Crystal  Space group  System  Theory  Result
Sr2PbSnO6  P21/c  (010) surface, 8.8 Å film  r2SCAN+rVV10  ionization energy 6.28 eV
Ni2O6SrTe  R3  -  r2SCAN0  theoretical largest gap near E_F 4.767 eV; theoretical gap between the highest occupied and lowest unoccupied levels 4.767 eV; maximum local spin moment 1.777 μB
Pd3Te2  Ibam  (0 1 0) face, 10.9-Å-thick slab  HSE  work function Φ 4.78 eV
CrV2WN4  P-6m2  neutral W-on-Cr antisite, 32-atom cell  PBEsol+DMFT  maximum long-time d-shell magnetic moment in the paramagnetic phase 0.573 μB; instantaneous d-shell moment (maximum over sites) 1.988 μB